Simulation summary

1. TiWCSi (space group R3m): r2SCAN DOS within ~0.2 eV of EF 0.703 states/eV per atom, Fermi velocity averaged over the Fermi surface 3.885 10⁵ m/s
2. BaTa2Se2S4 (space group Cm, monoclinic), at 0.5 GPa: MACE-MPA-0 (machine-learned potential) volume 27.9 Å³/atom
3. HgSnSeTe (space group Amm2, orthorhombic): LDA (VWN) DOS within ~0.2 eV of EF 0.385 states/eV per atom
4. ScIrCoB2 (space group I-4m2, tetragonal): HSE06 (remark: without LO-TO splitting) maximum zone-center phonon frequency (no LO-TO splitting) 614 cm⁻¹
5. HfTiSe2Te2 (space group C2/m, monoclinic): r2SCAN+rVV10 (remark: doubtful: it includes the strain energy of another functional's geometry) formation energy per atom -1.16 eV per atom
6. PbGe3O8 (space group C2/m, monoclinic), using the SnGe3O8 cell parameters: r2SCAN nearest-neighbor distance averaged over all atoms 1.889 angstrom, average Pb-site bond length (6 nearest neighbors) 2.096 angstrom
7. Cs2Al2Se3S (space group Pm, monoclinic): PBEsol bulk modulus B 13 GPa
8. Fe2Co3Ge (space group P-3m1, trigonal): MACE-MPA-0 (machine-learned potential) lowest Γ-point phonon frequency excluding acoustic modes (imaginary reported as negative) 141.2 cm⁻¹
9. Hf4GaO8 (space group F-43m, cubic): r2SCAN DOS within ~0.4 eV of EF 0.229 states/eV per atom
10. thortveitite-type magnesium pyroarsenate, +2% [010] uniaxial strain, lateral dimensions fixed: PBEsol hole effective mass (harmonic mean over directions) 1.393 m_e, median optical transition energy E_med 9.615 eV, strain energy 1.938 meV/atom, σ_uniaxial (tensile > 0) 3.023 GPa
11. V3Cr4Si (space group Pmmm, orthorhombic): MACE-MPA-0 (machine-learned potential) lowest Γ-point phonon frequency excluding acoustic modes (imaginary reported as negative) 139.2 cm⁻¹
12. CsCr5Te8 (space group C2/m, monoclinic), at 0.5 GPa: HSE06 calculated band gap Eg 0.00 eV
13. Lu2AlNbO7 (space group Cm), -0.8% biaxial strain in the (001) plane: LAK volume 14.4 Å³/atom
14. C14H8N2Se3 (space group Pca2_1, orthorhombic), at 8 GPa: rVV10 electron effective mass m* 1.70 m_e
15. La2NiO4 (space group I4/mmm): HSE06 (remark: not the ground state) net magnetic moment μ 0.29 Bohr magnetons per atom
16. CrPt7 (space group Fm-3m): PBEsol bulk modulus B 271 GPa